Calculated properties

Ag on Ir's site in amorphous Ir45Ta55, mean over sites by r2SCAN (remark: this method missed its lab check; a learned potential made the glass; only 2 sites gave a value; sites were chosen for an easy hop of the host's atom) -> excess activation energy of vacancy-mediated hopping over Ir's own (hop barrier difference less vacancy binding) -0.36 eV